According to r2SCAN, Sc2SnTe4 (C2/m) has a heat of formation of -1.07 eV per atom.
At the AMSET (on HSE06's bands) level, stannite Cu2ZnGeS4 (I-42m) shows a photodiode electron mobility μ_n of 473.9 cm² V⁻¹ s⁻¹ and a mobility μ_p of holes in the photodiode material of 75.2 cm² V⁻¹ s⁻¹.
At the HSE06 level, K4O7P2 (No. 194) shows a calculated bandgap energy of 5.44 eV.
At the r2SCAN level, a (010)-oriented Bi24O41Sb2 surface (No. 16) shows a surface formation energy of 0.65 J m⁻².
According to r2SCAN+rVV10, BaBrHS (No. 186) has a compression modulus of 21 GPa.
At the Boltzmann equation in the hybrid HSE06 level, N2O3Zr3 (No. 63) shows a proportion of lattice thermal conductivity due to interband phonon tunnelling at 300 K (Boltzmann transport, HSE06) of 3.00 %, a ratio of largest to smallest principal lattice thermal conductivity at 300 K from the phonon Boltzmann equation at the HSE06 level of 1.40, a HSE06 lattice thermal conductivity along the least conductive direction at 300 K of 12.8 W m⁻¹ K⁻¹, a mean relative phonon linewidth at 300 K (BTE, HSE06) of 1.60 % and a mean phonon thermal conductivity at 300 K from Boltzmann transport with the HSE06 hybrid functional of 15.68 W m⁻¹ K⁻¹.
At the the Wannier-Mott model (on r2SCAN's masses and permittivity) level, Hg2ZnS3 (Cmc21) (remark: by the Wannier-Mott model) shows a calculated excitonic binding energy entering the optical bandgap of 0.01 eV.
According to r2SCAN, a (11-2)-oriented Ba2La2MgO12Zr3 surface (No. 1) has a surface formation energy of 1.23 J m⁻².